{"formula": "W2Co3Si", "sg": "P63/mmc", "xc": "r2SCAN", "spin polarisation of the current, negative for the minority spin [%]": 17, "lowest plasma frequency of any direction [eV]": 2.66, "highest plasma frequency of any direction [eV]": 3.32, "resistivity times mean free path [10⁻¹⁶ Ω m²]": 14.0, "resistivity times mean free path, along the best axis [10⁻¹⁶ Ω m²]": 11.4, "resistivity times mean free path, along the worst axis [10⁻¹⁶ Ω m²]": 15.9}
{"formula": "orthorhombic Nb2FeAl3", "sg": "Cmcm", "xc": "r2SCAN", "spin polarisation of the current, negative for the minority spin [%]": 14, "lowest plasma frequency of any direction [eV]": 2.51, "highest plasma frequency of any direction [eV]": 2.95, "resistivity times mean free path [10⁻¹⁶ Ω m²]": 20.9, "resistivity times mean free path, along the best axis [10⁻¹⁶ Ω m²]": 18.3, "resistivity times mean free path, along the worst axis [10⁻¹⁶ Ω m²]": 25.1}